Simulation summary

- 7L WS<sub>2</sub> (AbA BcB CaC AbA BcB CaC AbA), sites lettered from the bottom, anions in capitals: LDA (remark: not checked against measurements; the LDA lacks long-range dispersion) interlayer binding energy per unit area per interface 12.10 meV/Å^2
- arsenic selenide (C2/m, monoclinic), substitutional B on the As site, on the 4i site with 6 Se neighbours at a mean 2.69 Å: r2SCAN+rVV10 with HSE06 band edges (remark: unreliable, as a larger cell changes the relaxation energy greatly; this method missed its lab check on levels) mean energy of the phonons coupled to electron capture by a center of charge -1 12 meV
- SiO2 (P3121), α-quartz structure, in shear on (11-20) along [0001], other stresses relaxed: r2SCAN (remark: the indices depend on the axes' setting, which may be turned 180° about c from the usual one) relative volume change at 10.5% shear strain 2.6 %
- a-Si<sub>3</sub>N<sub>4</sub> with 4.3 NH<sub>2</sub>/nm² and 4.3 NH/nm², reaction [C6H4N3]* + MoCl5 → Cl* + [C6H4N3]MoCl4 at a full inhibitor layer of benzotriazole (bound by benzotriazole + NH2* → C6H4N3* + NH3; 3.4 per nm²), 1.16 nm² cell: r2SCAN+rVV10 (remark: not checked against measurements; from a constrained structure, not a true saddle; its edge-sharing tetrahedra may be unusually reactive; one patch of a glass that a learned potential made; the slab has a lower form) transition-state energy relative to the separated reactants 0.52 eV, ΔE‡ (from the adsorbed state) 1.24 eV
- the reaction RuH(PF2)2(PF3)2* → Ru(PF2)2(PF3)2* + H* on Ru(0001): optB88-vdW//rev-vdW-DF2 (remark: this method puts whole depositions too far uphill; a bond is so stretched that an adsorbate may be little more than its pieces) Δ<sub>r</sub>E for separately adsorbed species -0.19 eV
- reaction 3 Rh(C2H4)2Cp(g) + 4 SiH3CH3(g) → Rh3Si4(s) + 3 CpH(g) + 8 C2H4(g) + 13/2 H2(g): rev-vdW-DF2 (remark: this method missed its lab check, putting depositions too far uphill) reaction energy from total electronic energies -0.98 eV, reaction free energy ΔG(T = 200 °C, p<sub>i</sub> = 1 bar for each gas) -8.20 eV, reaction free energy ΔG(T = 300 °C, p<sub>i</sub> = 1 bar for each gas) -9.56 eV, reaction free energy ΔG(T = 400 °C, p<sub>i</sub> = 1 bar for each gas) -10.91 eV
- wurtzite AlN (P63mc), Si on N's site, net spin 0 μB at charge +5 and 1 μB at charge +4, in a metastable form at charge +4: r2SCAN (remark: the same atoms are lower as another defect; it has rearranged away from the named sites; one charge is never the lowest (negative U); an unsure charge correction; this method missed its lab check) transition level ε(+5/+4) measured from the VBM 1.35 eV, transition level ε(+5/+4) measured down from the CBM 3.55 eV
- gas-phase ion-pair formation e⁻ + CuCl(NCMe) → Cu(NCMe)⁺ + Cl⁻ + e⁻, NCMe: acetonitrile: ωB97M-V//ωB97X-D3(BJ) (remark: not checked against measurements) thermochemical threshold at 0 K 6.93 eV
- amorphous In-Ga-Zn-O (In:Ga:Zn = 5:1:3), In atom (bonded to 6 O; 2.89 Å from the defect) at interstitial H (charge -1; as a hydroxyl; nearest metals Zn at 2.5 Å, Zn at 2.6 Å, Zn at 2.6 Å, In at 2.9 Å and In at 2.9 Å): HSE06 on r2SCAN geometries (remark: such values missed their lab check, which had only other elements; a learned potential made the glass; metals trap two of the electrons, and in HSE06 such forms are almost never as stable as charge +1; includes a lasting rearrangement of the glass) indium-115 quadrupolar coupling C_Q 145 MHz
- Al<sub>2</sub>O<sub>3</sub>(0001) (α phase, clean surface), surface Al atom (bonded to 3 O, and to Cl of the adsorbate; 0.5 Å above the adsorbate-free surface's top heavy atom) beside reacted Cl2 (split into Cl (on O) and Cl (on Al)), coverage 0.73 per nm²: r2SCAN+rVV10 (remark: other products may be lower) length of the shortest aluminum–oxygen bond 1.76 Å, maximum Al–O bond length 1.77 Å, interatomic distance of the Al-Cl bond (substrate to adsorbate) 2.13 Å
- hafnia (P2<sub>1</sub>/c, monoclinic), baddeleyite structure, axes a < b < c, β = 100°, in tension along [101], other stresses relaxed: r2SCAN (remark: on a k-mesh that may miss the band edges) calculated band gap at 0% tensile strain 4.55 eV, calculated band gap at 1% tensile strain 4.59 eV, calculated band gap at 2.5% tensile strain 4.67 eV, calculated band gap at 3.8% tensile strain 4.77 eV, calculated band gap at 4.4% tensile strain 4.82 eV, calculated band gap at 5% tensile strain 4.87 eV
- Ruddlesden-Popper Sr<sub>4</sub>Ti<sub>3</sub>O<sub>10</sub> supercell (2 f.u.) containing 2 La on the Sr sublattice and 2 Al on the Ti sublattice, lowest arrangement found, stress-free, space group C2: HSE06 on r2SCAN+rVV10 geometries (remark: not checked against measurements) calculated VBM–CBM gap 3.5 eV